First-principles data

According to DFT-HSE06, orthorhombic Br5 Ca2 K1 (Immm) has a theoretical minimum direct band gap of 4.93 eV and a theoretical energy gap including spin-orbit interaction of 4.84 eV.